Calculated properties

r2SCAN gives the (010) surface of RhBi2 (P21/c) (3.4 Å film) a theoretical band gap of 0.0 eV. In the lab, bulk RhBi2 (phase not stated) shows a band gap of 0 eV (a metal, no gap).
PBEsol gives a Ga_Si center (site 1 of 2) in ordered MoCoGe0.25Si0.75 (C2, monoclinic) (1 out of 9) a density of states N(E) averaged over approximately EF ± 0.4 eV of 0.727 states/eV per atom.
MS-PBEl gives the (001) face of Pt3Sn4 (C2/m, monoclinic) (10.8 Å thick film) (remark: doubtful: it includes the strain energy of another functional's geometry) a surface formation energy of 0.8 J/m².
PET-OMat-S+D3(BJ) (machine-learned potential) gives the (100) surface of BeZn3Se4 (I-42m) (11.0 Å film) a surface formation energy of 1.3 J/m².
HSE12s predicts that the (100) face of La3Cu2Zn7 (C2/m, monoclinic) (13.2 Å thick film) has a workfunction of 3.1 eV.
r2SCAN+rVV10 predicts that Mg2Au9Ag (P4/mmm, tetragonal) has a density of states N(E) averaged over approximately EF ± 0.4 eV of 0.275 states/eV per atom.
PBEsol gives Cu2InSe2S (Cc, monoclinic) a K0 of 73 GPa.
r2SCAN predicts that K2MnI5Cl (I4mm, tetragonal) has a calculated density of 3.963 g cm⁻³, a ⟨dNN⟩ of 2.875 Å, an a of 7.990 Å, a lattice parameter c of 10.54 Å, a ⟨dNN⟩ for Cl of 2.272 Å and a ⟨dNN⟩ for I of 2.724 Å.
HSE12s predicts that Co2Cu5 (C2/m, monoclinic) has a magnetic moment of 0.6 μ_B/atom.
HISS gives the (010) face of Ge6SiC (Cm, monoclinic) (9.4 Å thick film) a conduction band minimum below the vacuum level of 4.5 eV.
r2SCAN+D3(BJ) gives the (010) face of SrCaAg (C2/m, monoclinic) (8.7 Å thick film) a workfunction of 2.8 eV.
r2SCAN gives Sr4Zn2N2AsP (Pm, monoclinic) a theoretical band gap of 1.1 eV.
PBEsol gives a (11-20) film of Hf2ZnN (~10 Å thick, indexed on the ordered crystal's axes, outermost Zn replaced by Mn) a density of states N(E) averaged over approximately EF ± 0.2 eV of 0.733 states/eV per atom, a spin polarization P close to the Fermi level of -31.86 % and a maximum site-projected spin moment of 3.012 μB.
r2SCAN gives Cd substituting for In (12-fold site) in LaMnIn5 (P4/mmm) (1 in 20) a density of states N(E) averaged over approximately EF ± 0.4 eV of 0.496 states/eV per atom, a spin polarization P close to the Fermi level of -13.56 %, a total magnetic moment per cell of 14.01 μB and a maximum site-projected spin moment of 3.913 μB.
SOGGA gives 1T-PtTe2 (remark: doubtful: it relaxed to a cell whose proportions differ from the given one's by over 8%) a density of states N(E) averaged over approximately EF ± 0.4 eV of 0.402 states/eV per atom.
optB88-vdW gives TiNb2Mo (Fm-3m) a theoretical band gap of 0.0 eV.
PBEsol predicts that AgCu4 (I4/mmm, tetragonal) has a volume of 12 Å^3/atom.
HSE06 predicts that an In_Rh center in Ti2Rh (I4/mmm, tetragonal) (x_In = 5.56%) has a density of states N(E) averaged over approximately EF ± 0.4 eV of 0.375 states/eV per atom.
PBEsol predicts that Mg5LaAg4 (P4/mmm) has an E_f of -0.2 eV atom⁻¹.
PET-OMAD-S (machine-learned potential) gives an Y_Sc^0 center (site 1 of 2) in Y2Sc4AlN7 (R-3m, rhombohedral) (42-atom supercell, referenced to the pure elements) a formation energy E_f of 0.8 eV.
r2SCAN predicts that the (010) face of Sr4Ag (Fdd2, orthorhombic) (11.3 Å thick film) has a ⟨dNN⟩ of 3.216 Å, a separation of the film's two opposite outermost atomic planes of 9.645 Å and a minimum interatomic distance of 3.113 Å.
LDA gives the (110) face of HfRhCuZn (F-43m, cubic) (10.9 Å thick film) a density of states N(E) averaged over approximately EF ± 0.2 eV of 0.702 states/eV per atom.
r2SCAN gives Cs2LiAgTiTe4 (P2, monoclinic) (remark: doubtful) an electron effective mass m* of 1.38 m₀.
LDA predicts that an Al_i^0 center in Zr3AlO (Cmcm, orthorhombic) (30-atom supercell, referenced to the pure elements) (remark: doubtful: it includes the strain energy of another functional's geometry) has a formation energy E_f of 2.5 eV.
HSE06 predicts that the (110) face of HfNH (F-43m, cubic) (8.7 Å thick film) has a surface formation energy of 1.6 J/m².
PBEsol predicts that a V_H^0 center in LiPdH (P4/mmm, tetragonal) (48-atom supercell, referenced to the pure elements) has a formation energy E_f of 0.4 eV.
PBEsol predicts that a neutral Rb vacancy in Rb2KMnF6 (I4/m) (30-atom cell) has a theoretical widest gap in the density of states around EF of 1.519 eV and a theoretical gap between the highest occupied and lowest unoccupied levels of 0.000 eV.
PBEsol gives an Ir_Fe^0 center in Fe2Ir9Rh (P4/mmm, tetragonal) (48-atom simulation cell) (remark: doubtful) a density of states N(E) averaged over approximately EF ± 0.4 eV of 1.060 states/eV per atom, a spin polarization P close to the Fermi level of 5.83 %, a total magnetic moment per cell of 8.226 μB and a maximum site-projected spin moment of 2.241 μB.
EAM (force field) gives the (100) face of PtNi2Cu5 (I4/mmm, tetragonal) (9.0 Å thick film) a surface formation energy of 1.9 J/m².
r2SCAN gives the (11-20) face of IrCo2Ni (P-6m2, hexagonal) (7.8 Å thick film) a magnetic moment of 1.3 μ_B/atom.
r2SCAN predicts that a (100) film of CoPt2Ni4 (~8 Å thick, indexed on the ordered crystal's axes, outermost Pt replaced by Pd) has a workfunction of 4.6 eV.
HSE06 predicts that GdPtP (P-6m2, hexagonal) has a theoretical band gap of 0.0 eV.